Computed values

compound	symmetry	method	cell volume per atom [Å³ per atom]
ordered Mg0.25Zn0.75O	Pm, monoclinic	PBEsol	11.9
NbWMo2Ge4Si4	P1, triclinic	SevenNet-l3i5 (machine-learned potential)	14.7
lead zirconium tin oxide (Pb3ZrSn2O9)	Amm2, orthorhombic	MACE-MPA-0 (machine-learned potential)	14.7
zinc copper cobalt sulfide (ZnCuCo4S8)	F-43m, cubic	PET-OMat-S (machine-learned potential)	15.6